Q: What does r2SCAN shifted to the HSE06 gap give for BiMgO2F (P4mm)?
A: The refractive index perpendicular to the c axis at 589 nm is 2.03 and the nc(589 nm) is 1.90.

Q: What does r2SCAN+U shifted to the HSE06 gap give for ZnCoTe3O8 (C2)?
A: The refractive index at 589 nm for light polarized at 36° to a is 2.03, the index of refraction for b-polarized light (589 nm) is 2.05 and the index of refraction at 589 nm for light polarized 27° from the c-axis is 2.18.

Q: What does r2SCAN shifted to the HSE06 gap give for Rb2Hg(SeO3)2 (R-3m)?
A: The refractive index perpendicular to the c axis at 589 nm is 1.91 and the nc(589 nm) is 1.77.

Task: estimate the r2SCAN+U shifted to the HSE06 gap result for MnFeF5·2H2O (Imma).
Answer: refractive index for 589 nm light polarised parallel to the a-axis 1.60, index of refraction for b-polarized light (589 nm) 1.68 and nc(589 nm) 1.59

Q: What does r2SCAN+rVV10 shifted to the HSE06 gap give for CsKGeTeS2 (C2/m)?
A: The index of refraction for b-polarized light (589 nm) is 2.02, the RI (589 nm, ⊥ bc plane) is 2.18 and the nc(589 nm) is 2.36.

Q: What does r2SCAN shifted to the HSE06 gap give for Ba2PbAmO6 (P-1)?
A: The refractive index at 589 nm for light polarized at 23° to a is 2.39, the real part of the refractive index at 589 nm with the electric field 23° off the b axis is 2.39 and the index of refraction at 589 nm for light polarized perpendicular to the ab-plane is 4.22.

Q: What does r2SCAN+U shifted to the HSE06 gap give for Ba7Cr(BO3)6 (P-1)?
A: The refractive index at 589 nm for light polarized at 51° to a is 1.81, the index of refraction at 589 nm for light polarized 30° from the c-axis is 1.81 and the real part of the refractive index at 589 nm with the electric field 15° off the b axis is 2.43.

Task: estimate the r2SCAN shifted to the HSE06 gap result for Pd3Se2S (P42/mbc).
Answer: refractive index perpendicular to the c axis at 589 nm 4.96 and nc(589 nm) 5.00

Q: What does r2SCAN shifted to the HSE06 gap give for tetragonal strontium zirconium trioxide?
A: The refractive index perpendicular to the c axis at 589 nm is 2.02 and the nc(589 nm) is 2.04.

Q: What does r2SCAN+rVV10 shifted to the HSE06 gap give for C8H10Br2 (C2/c)?
A: The index of refraction for b-polarized light (589 nm) is 1.73, the nc(589 nm) is 1.76 and the RI (589 nm, ⊥ bc plane) is 1.95.

Task: estimate the r2SCAN shifted to the HSE06 gap result for Zr3(AsO4)4(O2)2 (P-1).
Answer: refractive index at 589 nm for light polarized at 21° to a 1.67, index of refraction at 589 nm for light polarized 12° from the c-axis 1.69 and real part of the refractive index at 589 nm with the electric field 24° off the b axis 1.74

Task: estimate the r2SCAN shifted to the HSE06 gap result for Ce2P3N7 (C2/c).
Answer: refractive index at 589 nm for light polarized at 44° to a 2.14, index of refraction at 589 nm for light polarized 22° from the c-axis 2.17 and index of refraction for b-polarized light (589 nm) 2.28

Task: estimate the r2SCAN shifted to the HSE06 gap with spin–orbit coupling result for K2Bi8Se13 (C2/m).
Answer: index of refraction at 589 nm for light polarized 28° from the c-axis 4.29, index of refraction for b-polarized light (589 nm) 4.69 and refractive index at 589 nm for light polarized at 26° to a 4.76

Task: estimate the r2SCAN+rVV10 shifted to the HSE06 gap result for AlSiAsS (P3m1).
Answer: refractive index perpendicular to the c axis at 589 nm 3.07 and nc(589 nm) 2.75

Q: What does r2SCAN shifted to the HSE06 gap give for CaAuO2 (C2/m)?
A: The index of refraction at 589 nm for light polarized 32° from the c-axis is 2.30, the refractive index at 589 nm for light polarized at 32° to a is 3.01 and the index of refraction for b-polarized light (589 nm) is 3.41.

Q: What does r2SCAN shifted to the HSE06 gap give for lithium silicofluoride (P42/mnm)?
A: The refractive index perpendicular to the c axis at 589 nm is 1.38 and the nc(589 nm) is 1.39.